Simulation summary

tetragonal Ag₂YbSi₂ in I4/mmm, (100) surface, d_slab = 4.1 Å
functional: HSE06 hybrid DFT
work function φ: 3.93 eV

L12 Cu₃Ag in Pm3̄m
functional: OFR2
density of electronic states g(E) within roughly 0.4 eV on either side of the Fermi level: 0.309 states/eV per atom

rhombohedral TaS₂ in R3̄m, substitutional O impurity at the S site (OS), doped with 12.5% oxygen
functional: HSE06+D3(BJ)
density of electronic states g(E) within roughly 0.4 eV on either side of the Fermi level: 0.326 states/eV per atom

Rb2Ag2HfS4 in C222
functional: optB88-vdW
computed largest spacing between adjacent energy levels near the Fermi level: 1.919 eV
computed occupied-unoccupied gap: 1.919 eV

NiPdTl12 in I4/mmm
functional: HSE06 hybrid DFT
volume: 27.4 Å³ per atom

Cs2IrOCl5 in Cmcm, Se substituting for O, 1 in 4
functional: r2SCAN meta-GGA
remark: doubtful
largest local magnetic moment (spin contribution): 0.843 μB

Ca5Au4In in P4/mmm, (101) surface, 10.5 Å film
functional: HSE12s
density of electronic states g(E) within roughly 0.2 eV on either side of the Fermi level: 0.526 states/eV per atom

orthorhombic SrBa₂S₃ in Immm, (001) surface, d_slab = 13.2 Å
functional: HSEsol+SOC
computed band-gap energy: 2.91 eV

Mg4Ag2Au4InHg in P2/m
functional: r2SCAN+SOC
density of electronic states g(E) within roughly 0.4 eV on either side of the Fermi level: 0.245 states/eV per atom

monoclinic Al₂CuZr in C2/m, substitutional Ta impurity at the Zr site (TaZr) (16-fold site), substituted fraction x = 1/9
functional: BEEF-vdW
remark: doubtful: it includes the strain energy of another functional's geometry
energy of substitution: 0.84 eV

D019 MoCo3 in P63/mmc, Al substituting for Mo, 1 in 6
functional: AM05
remark: doubtful: it includes the strain energy of another functional's geometry
energy of substitution: -0.52 eV

LaCoBN in P4/nmm, (100) surface, 12.9 Å film
functional: r2SCAN meta-GGA
density of electronic states g(E) within roughly 0.2 eV on either side of the Fermi level: 0.251 states/eV per atom

CaMgAsO4F in C2/c, Sb substituting for As, 1 in 4
functional: HSE03
computed largest spacing between adjacent energy levels near the Fermi level: 5.358 eV
computed occupied-unoccupied gap: 5.358 eV

rhombohedral Ni₆Pd in R3̄m
functional: mBEEF
remark: doubtful: it includes the strain energy of another functional's geometry
ΔE_f: 0.04 eV/atom

NbCo3 in Pmmn
functional: PBEsol+DMFT
long-time d-shell moment in the paramagnet (maximum over sites): 0.353 μB
largest instantaneous d-shell moment m_inst: 1.739 μB
quasiparticle mass enhancement: 1.573

IrPt3Si4 in Pm, Ag substituting for Pt (site 3 of 3), 16.7% Ag
functional: DFT (PBEsol)
density of electronic states g(E) within roughly 0.4 eV on either side of the Fermi level: 0.236 states/eV per atom